Zn3PbSe2STe [Cm, #8] by SCAN (remark: doubtful: it includes the strain energy of another functional's geometry) → formation energy from the elements -0.56 eV per atom